DFT results

compound; space group; method; result
ZnTl2F4; I4/mmm; r²SCAN; "hole mass (harmonic mean over directions) 1.651 m_e; median energy of the optical transitions 7.785 eV"
Ag2AlGaSe4; I-4; PBEsol+D3; hole mass (harmonic mean over directions) 0.278 m_e